DFT results

According to r2SCAN (VASP), N_Si at a triple Shockley stacking fault (3SSF) of type (5,3) on (0001) in silicon carbide (P63mc) (4H polytype, Zhdanov numbers counted towards the Si face, charge +1) (remark: not checked against measurements; uncertain by about 0.01 eV from the potential step across the fault) has an energy change on moving the guest from a bulk cubic site on its lower-energy side of the polar fault to the site nearest the fault plane (negative if bound) of 0.184 eV and an energy change on moving the guest from a bulk cubic site on its lower-energy side of the polar fault to the lowest-energy site near the fault (negative if bound) of 0.108 eV. At the r²SCAN level, the Ir vacancy at the antiphase boundary on (110) in IrAl (Pm-3m) (with a shift of 1/2[1-11], after sliding sideways from the ideal structure) (remark: not checked against measurements; the reference site may not be converged) shows a ΔE_seg (site adjacent to the fault plane, nearest position, negative = segregation favored) of 0.525 eV. At the r²SCAN level, Cu substituting for Al at the (110) antiphase boundary in ruthenium aluminide (Pm-3m) (with a shift of 1/2[1-11], after sliding sideways from the ideal structure) (remark: not checked against measurements) shows a ΔE_seg (site adjacent to the fault plane, nearest position, negative = segregation favored) of -0.359 eV. At the PBEsol on r2SCAN geometries level, Cu replacing Ru at the I_1 fault, (0001) plane, in ruthenium (P63/mmc) (remark: not checked against measurements; the reference site may not be converged) shows a ΔE_seg (site adjacent to the fault plane, nearest position, negative = segregation favored) of -0.244 eV. According to r2SCAN+rVV10 on rescaled rev-vdW-DF2 geometries, Ti in place of one Si atom in the top plane of the Co/Si-terminated CoSi(100) surface (remark: the same calculation in rev-vdW-DF2 missed its lab check on pure metals; the slab may have a lower magnetic state) has an E_segr from a like site at 4.4 Å depth to this site (negative if exothermic) of -0.06 eV. According to PBEsol on r2SCAN geometries, Fe substituting for In at the I2 intrinsic stacking fault on (0001) in indium nitride (P63mc) (charge 0) (remark: not checked against measurements) has a ΔE_seg (site adjacent to the fault plane, nearest position, negative = segregation favored) of 0.004 eV and a segregation energy at the lowest-energy site near the fault (negative = bound) of -0.015 eV. According to PBEsol on rescaled r2SCAN geometries (VASP), Ge-site Zr at the (111) ISF in germanium (Fd-3m) (charge 0) (remark: not checked against measurements; a lower structure may be missing) has a ΔE_seg (site adjacent to the fault plane, nearest position, negative = segregation favored) of -0.469 eV and a segregation energy at the lowest-energy site near the fault (negative = bound) of -0.479 eV. According to r²SCAN, S on N's site at the coherent twin boundary on (111) in BN (F-43m) (a rotation twin, charge +1) (remark: not checked against measurements) has a dopant segregation energy at the site closest to the fault plane, taken from the side of the polar fault with the lower dopant energy, negative values meaning segregation is favored of -0.102 eV. According to PBEsol on r2SCAN geometries, Zn-site Mn at the (111) ISF in zinc sulfide (F-43m) (charge 0) (remark: not checked against measurements) has a ΔE_seg (site adjacent to the fault plane, nearest position, negative = segregation favored) of -0.010 eV. At the r²SCAN level, Au-site Ru at the (111) ISF in gold (Fm-3m) (remark: not checked against measurements) shows a ΔE_seg (site adjacent to the fault plane, nearest position, negative = segregation favored) of 0.130 eV and a segregation energy at the lowest-energy site near the fault (negative = bound) of 0.010 eV. According to r²SCAN, Pt-site In at the (111) ISF in platinum (Fm-3m) (remark: not checked against measurements) has a ΔE_seg (site adjacent to the fault plane, nearest position, negative = segregation favored) of -0.123 eV. According to HSE06 on r2SCAN geometries, N-site Ge at the (111) ISF in gallium nitride (F-43m) (charge -1) (remark: not checked against measurements) has a dopant segregation energy at the site closest to the fault plane, taken from the side of the polar fault with the lower dopant energy, negative values meaning segregation is favored of 0.220 eV and a minimum segregation energy over sites near the planar fault, for the side of the polar fault on which the defect has the lower energy, negative if bound to the fault of 0.063 eV.